Task: estimate the LDA result for polar orthorhombic (Pca21) Hf0.5Zr0.5O2 with Sc on 6.25% of the cation sites and W on 3.12% of the cation sites (stress-free, one quasi-random Zr15Hf14Sc2WO64 cell, uniform polarization reversal through the tetragonal structure) (remark: the same calculation in r2SCAN+rVV10 missed its lab check; real films switch at far lower fields).
Answer: Ec (intrinsic, max. path slope, forward) 13.9 MV/cm and intrinsic coercive field for backward switching, from the steepest slope of the energy path 14.1 MV/cm

Task: estimate the r2SCAN result for Mg transport along the coincidence interface of Cu(111) with β-Si3N4(0001) (near-coincidence 9:1 cell, rotated through 0°, Si3N4 layer under -0.3% and -0.3% in-plane strain) (remark: this method missed its lab check; an idealized interface).
Answer: ΔE_sub of Mg relative to the most stable Mg state there 0.00 eV and energy difference between the substitutional Mg–vacancy pair on Cu sites and the most stable state of Mg there 0.21 eV

Q: What does r2SCAN+rVV10 give for the reaction HCl(g) → Cl(surface) + 1/2 H2(g) on initially bare Si(111), with adatoms and rest atoms (2×2), after adsorbing 1.3 Cl per nm² (1.53 nm² cell) (remark: this method missed its lab check on metals)?
A: The mean differential reaction energy over the range from zero to this coverage is -1.82 eV.

Task: estimate the optB88-vdW on rev-vdW-DF2 geometries result for an ordered monolayer of the sulfonic acid C6H6O3S (R-SO3H → RSO3* + ½ H2, R = phenyl) on (0001) face of bare ruthenium (remark: this kind of calculation missed its lab check).
Answer: surface density that minimises the energy per adsorbed molecule (3.17, 3.97 and 4.54 compared) 4.54 molecules/nm²

Q: What does RPBE give for W segregant at the Ta-terminated Rh(111)/WC-type TaN(0001) coincidence interface (area per solute 1.00 nm², supercell with 16:13 surface cells, rotation angle 13.9°, in-plane strains in TaN of 1.5% and 1.5%) (remark: the same calculation in r2SCAN missed its lab check; an idealized interface, with no sites tried inside the TaN; the conductor would break within itself first)?
A: The change in ideal work of separation per segregant atom, Rice-Wang thermodynamic model, segregant on the Rh fracture surface (negative if embrittling) is -0.47 eV.

Task: estimate the PBEsol result for vacancy-mediated chlorine diffusion on the oxygen sublattice in C-type Y2O3 (path: the lowest for long-range travel, charge +1) (remark: a change of spin could lower the barrier; a rival form or path lies close; not checked against measurements).
Answer: lowest eigenvalue of the saddle-point elastic dipole tensor relative to the orientation-averaged ground state (positive for lattice expansion) -6.9 eV, intermediate principal component of the activation elastic dipole, saddle point minus orientation-averaged ground state (positive if it expands the crystal) 0.4 eV and max. principal value of the migration dipole tensor, transition state minus orientational average of the ground state (> 0 for expansion) 11.4 eV

Q: What does optB88-vdW//rev-vdW-DF2 give for adsorbed Ni(PF3)4 on NiSi(111) (mixed Ni/Si termination, N(CH3)2 precoverage 2.6 nm⁻²) (slab cell with a surface area of 1.54 nm²) (remark: the same calculation in rev-vdW-DF2 missed its lab check on clean surfaces)?
A: The adsorption energy ΔE_ads (exothermic negative) is -0.75 eV and the adsorption energy difference from the bare surface (positive if weaker) is -0.01 eV.

Q: What does ωB97M-V with measured sublimation enthalpies give for the reaction Cu(hfac)(vtms)(g) + 1/2 HCOOH(g) → Cu(s) + Hhfac(g) + vtms(g) + 1/2 CO2(g) (Hhfac: hexafluoroacetylacetone (enol), hfac: hexafluoroacetylacetonate, vtms: vinyltrimethylsilane, SiC5H12) (remark: this method missed its lab check)?
A: The enthalpy of reaction at 298 K is -0.06 eV.

Q: What does HSE06 on r2SCAN geometries give for an O atom (bonded to 3 In at 2.05 to 2.10 Å) in amorphous-phase In2O3 (defect-free quenched configuration #5) (remark: such values missed their lab check; a learned potential made the glass; the sign means little, as η is near 1)?
A: The ¹⁷O quadrupolar coupling constant C_Q is 3.58 MHz.

Task: estimate the r2SCAN result for a substitutional boron impurity at the silicon site complexed with a substitutional magnesium impurity at the silicon site in 4H-SiC (P6_3mc) (on two quasi-cubic Si lattice sites, total spin moment 1 μB in the -2 charge state and 0 μB in the -3 charge state, a metastable rather than ground state in the -3 charge state) (remark: the pair isn't bound at some charges; such barriers missed their lab check, and real ones can be far lower).
Answer: height of the crossing point above the initial-state minimum in the configuration coordinate diagram, electron capture at q = -2 0.10 eV, Marcus-theory energy barrier to electron capture, initial charge -2 0.13 eV and activation barrier for capture of a hole at charge -3, Marcus model 1.33 eV

Task: estimate the rev-vdW-DF2 result for gaseous Mn(C12H28NP2S2)2 (C12H28NP2S2 has SMILES CC(C)P(=S)(N=P([S-])(C(C)C)C(C)C)C(C)C) (from the crystal with space group P-1, 2 formula units per primitive cell).
Answer: permanent electric dipole moment (μ) 0.11 D and Mn-S bond length (avg.) 2.399 Å

Q: What does optB88-vdW on rev-vdW-DF2 geometries give for an ordered monolayer of the alcohol C12H26O (R-OH → RO* + H*, R = dodecyl, H* on a surface anion) on bare tetragonal SrTiO3(001), SrO-ended (3.3 molecules/nm², 1 per cell) (remark: this kind of calculation missed its lab check; such changes were mostly too negative)?
A: The coating-induced vacuum level shift without band bending is 1.25 eV.

Q: What does HSE06 give for interstitial O near the interfaces of the Hf0.5Zr0.5O2/SiO2/Si(001) structure (depth 0.9 Å in a-SiO2 from interface 1, top Si(001) face/SiO2, binds to 2 Si in charge state +1 and to 2 Si in charge state -2) (remark: one site in one model; one charge is only metastable; its rebonding leaves an atom further out short of a bond; the defect moves or rebonds away from this site; not converged with the cell's size; its depth differs with its charge; this method missed its lab check; includes rebonding)?
A: The ΔQ between the relaxed geometries of charge states +1 and -2 is 24.5 amu^½ Å.

Q: What does r2SCAN+rVV10 give for a free-standing HfO2 slab (parent phase: tetragonal P42/nmc, orientation: (001), cation layers: 6) (hkl in the 3.6 × 3.6 × 5.2 Å cell setting, 1 HCl/25 Å² adsorbed on each face) (remark: not checked against measurements; the film left that phase as it relaxed, and what it became depends on the search)?
A: The mean Bader charge of the cations in cation layer 1, counted inward from the surface and averaged over the two faces is 2.60 e, the mean Bader charge of the cations in cation layer 2, counted inward from the surface and averaged over the two faces is 2.64 e and the mean Bader charge of the cations in cation layer 3, counted inward from the surface and averaged over the two faces is 2.65 e.

Q: What does PBEsol ΔSCF on HSE06+D3(BJ) geometries give for an O atom (bonded to 4 Hf at 2.08 to 2.41 Å; 4.6 Å from the defect's centre; 5.2 Å into the amorphous HfO2 from the other interface) at an O vacancy (charge +2; 4.2 Å into the amorphous HfO2 from the interface) in a stack of a-HfO2/ML-WS2 (remark: atoms' shifts narrowly missed their lab check; one small model of the interface)?
A: The ΔEB(O 1s) relative to the same atom in the defect-free system is 0.46 eV, the initial-state O 1s binding energy shift relative to the same atom in the defect-free structure is 0.62 eV and the ΔEB^final(O 1s), screening term only, vs. the same atom without the defect is -0.16 eV.

Q: What does HSE06-D3(BJ)//r2SCAN+rVV10 give for the reaction N-H* + WF6 → N-WF5* + HF (first ligand exchange) on NH2-covered α-cristobalite SiO2(101) (coverage 4.9 nm⁻²) (A_cell = 1.63 nm²) (remark: not checked against measurements; the surface is metastable, as it has a lower form)?
A: The E(pre-reaction complex) − E(surface) − E(gas-phase reactant) is -0.88 eV, the reaction energy with reactants and products at infinite separation is 0.07 eV, the E(separated products) − E(separated reactants) at the best site found is -0.05 eV, the relative energy of the adsorbed product state before desorption (separated reactants = 0) is -0.63 eV and the ΔE_des (gaseous product) is 0.70 eV.

Q: What does PBEsol ΔSCF on r2SCAN geometries give for a substitutional calcium impurity at the zirconium site complexed with a substitutional hafnium impurity at the zirconium site in monoclinic ZrO2 (P2_1/c) (charge -2, atom: Ca with 7 O at 2.21 to 2.41 Å, part of the defect) (remark: such values missed their lab check, which had only other elements)?
A: The Ca 2p BE shift referenced to the calcium-on-zirconium defect with charge -2 is 0.02 eV.

Task: estimate the HSE06 result for an interstitial copper atom in Al3InAs4 (P-43m) (alloy with an ordered atomic arrangement) (remark: a lower state may be missing; a charge may not be stable; this method missed its lab check).
Answer: lowest stable defect charge state -1 e

Q: What does TASK give for a near-interface H-decorated P_C defect in the polar-face SiO2/4H-SiC stack (3.8 Å deep in 4H-SiC, interface 1, Si-face (0001) 4H-SiC/SiO2) (remark: one site in one model; the passivant doesn't stay bonded at the defect; the same calculation in HSE06 missed its lab check)?
A: The ε(+2/0) − E_VBM, 4H-SiC is 1.06 eV.

Q: What does r2SCAN+rVV10//rev-vdW-DF2 give for SiH3SiH2SiH2 adsorbed on Ru/Si-terminated CsCl-type RuSi(110) precovered with 6.2 CO per nm² (slab cell with a surface area of 0.97 nm²) (remark: the same calculation in rev-vdW-DF2 missed its lab check on clean surfaces; an adsorbate has partly split)?
A: The adsorption energy difference from the bare surface (positive if weaker) is 2.15 eV.

Q: What does r2SCAN give for N on P's site next to O on P's site in zinc-blende GaP (F-43m) (charge -1, C1 symmetry, atom: the defect's N, with 4 Ga as neighbours) (remark: the cell may be too small)?
A: The highest single-atom vibrational wavenumber with all other atoms frozen is 511 cm-1, the ν̃_E (intermediate-stiffness axis, all other atoms fixed) is 470 cm-1 and the Einstein-oscillator wavenumber ν̃_E for one atom vibrating along its axis of smallest force constant in an otherwise rigid lattice is 432 cm-1.

Q: What does RPBE//rev-vdW-DF2 give for the reaction Co(iPr-dad)2(g) + 2 SiH4(g) → CoSi2(s) + 6 C2H4(g) + 4 HCN(g) + 6 H2(g) (iPr-dad: 1,4-diisopropyl-1,4-diazabutadiene) (remark: this method missed its lab check, putting depositions too far uphill)?
A: The reaction energy without zero-point or thermal corrections is 6.48 eV, the reaction Gibbs energy at 200 °C with all gaseous species at partial pressures of 1 bar is -4.14 eV, the reaction Gibbs energy at 300 °C with all gaseous species at partial pressures of 1 bar is -6.06 eV and the reaction Gibbs energy at 400 °C with all gaseous species at partial pressures of 1 bar is -7.99 eV.

Q: What does ωB97X-D3(BJ) give for the transition state for conversion of Ta(CH3)Cl2F2 and HF into TaCl2F3 and CH4 by homogeneous vapor-phase protonolysis (singlet pathway)?
A: The length of the breaking Ta–C bond is 2.29 Å, the Mayer bond order of the scissile tantalum–carbon bond is 0.76, the length of the breaking H–F bond is 1.07 Å, the Mayer bond order of the scissile hydrogen–fluorine bond is 0.59, the incipient Ta–F bond distance is 2.22 Å and the MBO(Ta···F) for the bond being formed is 0.38.

Task: estimate the r2SCAN result for an O atom (bonded to 1 Ga and 3 Zn; 3.35 Å from the defect) at interstitial H (charge -1; as a hydroxyl; nearest metals Zn at 2.4 Å, Zn at 2.4 Å, Zn at 2.4 Å, Zn at 2.7 Å and Ga at 2.9 Å) in amorphous GaZnO_x (Ga/Zn = 1/2) (remark: such values missed their lab check; a learned potential made the glass; it may ionize in a larger cell; metals trap two of the electrons, and in HSE06 such forms are almost never as stable as charge +1; includes a lasting rearrangement of the glass).
Answer: ¹⁷O quadrupolar coupling constant C_Q -2.45 MHz and EFG asymmetry parameter η 0.56

Task: estimate the r2SCAN+rVV10 result for the band of the scissor of NH2 bonded to Hf and Si (one mode per cell) at the reacting site before the step N-Hf(NH2)(NMe2)2* + NH3 → N-Hf(NH2)2(NMe2)* + HNMe2 (earlier: Hf(NMe2)4 binds at N-H and loses NMe2 as HNMe2, then NH3 replaces the grafted group's NMe2 with NH2, releasing HNMe2) on (0001) surface of β-Si3N4 bearing 6.0 NH2 and 6.0 NH per square nanometer (1.5 nm² per periodic cell) (remark: such values missed their lab check in r2SCAN+rVV10).
Answer: wave number (harmonic) 1577 cm-1 and ω_harm (D in place of H) 1168 cm-1

Task: estimate the harmonic transition-state theory on optB88-vdW//rev-vdW-DF2 result for CH2CCH* → CH2CC* + H* on θ-CuAl2(101) (Al/Cu-terminated) (remark: the same calculation in rev-vdW-DF2 missed its lab check on barriers).
Answer: decadic logarithm of the forward rate coefficient in s⁻¹ at 200 °C -2.0, decadic logarithm of the forward rate coefficient in s⁻¹ at 300 °C 0.7, decadic logarithm of the forward rate coefficient in s⁻¹ at 400 °C 2.7 and base-10 logarithm of the per-site reverse rate constant in s⁻¹ at 300 °C and unit coverages 3.4

Q: What does HSE06//r2SCAN+rVV10 give for a single Si adatom on monolayer WS2 (remark: the same calculation in r2SCAN+rVV10 missed its lab check on barriers; assumes that the spin changes freely along the path)?
A: The minimum activation energy for surface diffusion by hopping is 0.414 eV.

Task: estimate the RPBE//r2SCAN+rVV10 result for the ligand transfer O* + NbF5 → O-NbF4* + F*, which hands F to a top Al atom (originally bonded to 3 O) on pristine amorphous Al2O3 surface (1.11 nm² slab cell) (remark: not checked against measurements; one patch of a glass that a learned potential made; the ligand ends on another atom).
Answer: ΔE_rxn (separated reactants → product, most favourable site found) -2.35 eV

Q: What does HSE06 ΔSCF give for an Al atom (bonded to 4 O at 1.73 to 1.81 Å; 2.1 Å from the defect's centre; 4.0 Å into the amorphous Al2O3 from the interface) at an O vacancy (charge +2; 4.4 Å into the amorphous Al2O3 from the interface) in a stack of amorphous-Al2O3/β-Ga2O3(-201) stack (remark: atoms' shifts narrowly missed their lab check; one small model of the interface; the glass has partly ordered; the frozen core made Al's shifts 12% off in test molecules)?
A: The ΔEB(Al 2p) relative to the same atom in the defect-free system is 1.72 eV.

Q: What does RPBE on r2SCAN geometries give for the recoil ejection of Mo from the surface of initially bare Mo(100), then modified (added S: 5.1 per nm²) (kick along the outward normal to the Mo atom, which has 9 Mo-Mo and 2 Mo-S bonds to the surface and lies 1.06 Å below the highest atom, 0.79 nm² cell at 0 K) (remark: the same calculation in r2SCAN missed its lab check on differences between elements' cohesive energies)?
A: The frozen-geometry removal energy E_rem of neutral Mo is 6.24 eV.

Q: What does PBEsol on HSE06 geometries give for a substitutional magnesium impurity at the gallium site complexed with a substitutional zinc impurity at the gallium site in monoclinic Ga2O3 (charge 0, spin 1, on the Ga site with 4 O at a mean 1.84 Å and the Ga site with 6 O at a mean 2.00 Å, about C1 symmetry, nucleus: Mg with 6 O at 2.01 to 2.13 Å, part of the defect, 2.07 Å from the atom with the most spin) (remark: the ground state is unsure; the isotropic part lacks core polarization)?
A: The isotropic part of the ²⁵Mg hyperfine tensor is 1.05 MHz and the ²⁵Mg axial hyperfine parameter b (A∥ = a + 2b) is -0.10 MHz.

Q: What does rev-vdW-DF2 give for the reaction AlCpCl2* → AlCpCl* + Cl* on Al-terminated D023-ZrAl3(110) (remark: this method missed its lab check)?
A: The barrier height from the adsorbed reactant to the transition state is 0.07 eV and the apparent activation barrier, referenced to the gas-phase reactant is -2.27 eV.